{"compound": "CoAlSi2", "space_group": "I-4m2", "method": "r2SCAN meta-GGA", "net moment [μB/atom]": 0.00}
{"compound": "Ba3Hf2GeO9", "space_group": "P-3m1", "method": "r2SCAN meta-GGA", "net moment [μB/atom]": 0.00}
{"compound": "ordered HgSe0.25S0.75", "space_group": "Pm", "method": "r2SCAN+D4", "net moment [μB/atom]": 0.00}
{"compound": "Gd2Fe2Ru3Ga9", "space_group": "I4/mmm", "method": "r2SCAN meta-GGA", "net moment [μB/atom]": 0.00}
{"compound": "NiAsTe", "space_group": "P213", "method": "r2SCAN+rVV10", "net moment [μB/atom]": 0.00}
{"compound": "Sc3AlO6", "space_group": "Ia-3", "method": "r2SCANh", "net moment [μB/atom]": 0.00}
{"compound": "RbCrH3", "space_group": "P63/mmc", "method": "r2SCAN+rVV10", "net moment [μB/atom]": 0.00}
{"compound": "TiTa2Os3Si3", "space_group": "Ima2", "method": "DFT (PBE)", "net moment [μB/atom]": 0.00}
{"compound": "CrTaO4 (chromium(III) tantalate)", "space_group": "Cmmm", "method": "r2SCAN+U", "net moment [μB/atom]": 0.00}
{"compound": "Sr3Pt18Au4", "space_group": "R-3m", "method": "r2SCAN meta-GGA", "net moment [μB/atom]": 0.00}
{"compound": "LiFe4RuO8", "space_group": "C2/m", "method": "r2SCAN+U", "net moment [μB/atom]": 0.07}
{"compound": "CuTiCl6", "space_group": "P-421m", "method": "r2SCAN+U+rVV10", "remark": "the magnetic order is undecided", "net moment [μB/atom]": 0.12}